[r²SCAN] MgCdZnO3 (space group P3m1), -1% biaxial strain in the (0001) plane: lattice constant a = 3.284 Å, lattice constant c = 8.412 Å, density = 5.285 g/cm³, mean distance to the nearest neighbour = 1.993 Å, shortest distance from Cd to its first shell of neighbours = 2.163 Å, longest distance from Cd to its first shell of neighbours = 2.196 Å
[PBEsol] KReCl6 (space group R-3): net moment = 0.2 μB/atom
[HSE06] Mo2Cr3Fe (space group R-3m), uniaxial strain ∥ [11-20]: +3%: lowest optical phonon at the zone centre (negative if imaginary) = 108.0 cm⁻¹
[SevenNet-0 (machine-learned potential)] Al5PAsSb3 (space group R3m): elastic constant C44 = 18.66 GPa, Poisson's ratio (Hill average) = 0.332, Vickers hardness (empirical estimate) = 3.130 GPa, longitudinal speed of sound in a polycrystal = 4.665 km/s, transverse speed of sound in a polycrystal = 2.342 km/s, elastic Debye temperature = 261.9 K
[r²SCAN] Au6P3Te2Se (space group Cm): lowest optical phonon at the zone centre (negative if imaginary) = -33.36 cm⁻¹
[r²SCAN] NbIrCo (space group P6_3/mmc), uniaxial strain ∥ [11-20]: +1.2%: density of states within about 0.2 eV of the Fermi level = 0.745 states/eV per atom, energy relative to the unstrained cell = 2.185 meV/atom, uniaxial stress, positive in tension = 4.240 GPa
[HSE06] VWAuPt (space group Pmmm) (remark: without LO-TO splitting): top optical phonon = 228 cm-1
[PBEsol] GaAl5N6 (space group P31m): elastic constant C13 = 103.3 GPa, elastic constant C33 = 366.0 GPa, elastic constant C44 = 105.9 GPa, Poisson's ratio (Hill average) = 0.255, Vickers hardness (empirical estimate) = 17.63 GPa, longitudinal speed of sound in a polycrystal = 9.707 km/s